Calculated properties

CH2N* on Ru(0001) by rev-vdW-DF2 (remark: this method missed its lab check) => energy of formation from CH4(g), NH3(g) and H2(g) 0.42 eV